DFT results

Calculations on KHC4O4Cl2 (space group P1) with HSE06 yield a calculated lowest direct bandgap of 4.43 eV and a bandgap calculated with spin–orbit coupling (SOC) of 4.43 eV.
With HSE06, we obtain for Rb₄CoSi₂O₇ (space group P1̄) a calculated band gap of 3.69 eV.
Calculations on MgTiNiCu (space group F4̄3m) with r2SCAN yield a real part of the dielectric constant at a wavelength of 633 nm of 2.9 and an imaginary part of the dielectric function at 633 nm of 20.
Calculations on GdZn₂ (space group Imma) with r2SCAN yield a bulk modulus B0 of 65 GPa.